DFT results

With r²SCAN, we obtain for VRuIrGa in F-43m, cubic (under an applied pressure of 3 GPa) a net magnetic moment of 0.25 μB per atom.

Calculations on Co2NiIn2 in R3m, rhombohedral with AM05 yield a net magnetic moment of 0.57 μB per atom.

Calculations on MoRu2Co in P4/mmm, tetragonal (lattice fixed to that of TaRu2Co) with DFT-LDA yield a net magnetic moment of 0.00 μB per atom.

With GGA-PBEsol, we obtain for WRuCoNi in Pmmm (+3% biaxial strain in the (001) plane, other dimensions held) a net magnetic moment of 0.17 μB per atom.

Calculations on CrCuTe4 in P2/m, monoclinic (lattice fixed to that of CrAuTe4) with PBEsol+SOC yield a net magnetic moment of 0.48 μB per atom.

Calculations on Ni3In in Pm-3m, cubic (uniaxially strained by +1% along [110]) with GGA-PBEsol yield a net magnetic moment of 0.17 μB per atom.

Calculations on LiMn2IO6 in R3 with GGA-PBEsol yield a net magnetic moment of 0.20 μB per atom.

Calculations on Ge2MoSiO6 in R3, rhombohedral with rVV10 yield a net magnetic moment of 0.20 μB per atom.

Calculations on MnAu2 in Immm, orthorhombic (lattice fixed to that of MnPt2) with HSE yield a net magnetic moment of 1.45 μB per atom. Experiment gives unstrained MnAu2 (tetragonal, I4/mmm) a saturation moment per atom of 1.13 μB (in a saturating field, field-induced ferromagnetic state, fields up to 300 kOe, pulsed-field magnetization).

Calculations on Cu2MoBr6 in R-3, rhombohedral with r2SCAN+D3(BJ) yield a net magnetic moment of 0.22 μB per atom.

Calculations on Na2MnSnS4 in I-4, tetragonal (lattice fixed to that of Na2MnSnSe4) with r²SCAN yield a net magnetic moment of 0.00 μB per atom.

With HSE, we obtain for NiSnF6 in R-3, rhombohedral (uniaxially strained by -3% along [0001]) a net magnetic moment of 0.25 μB per atom.

Calculations on ordered FrMnBr0.5Cl2.5 in Amm2, orthorhombic (uniaxially strained by +1.6% along [100]) with HSE (remark: not the ground state) yield a net magnetic moment of 1.00 μB per atom.

Calculations on CaIr2O6 in P-31m, trigonal (lattice fixed to that of BaIr2O6) with DFT-LDA yield a net magnetic moment of 0.22 μB per atom.

With HISS, we obtain for HfFe4Au in F-43m, cubic a net magnetic moment of 1.79 μB per atom.

Calculations on Ti6WO12 in R-3 with vdW-DF-cx yield a net magnetic moment of 0.32 μB per atom.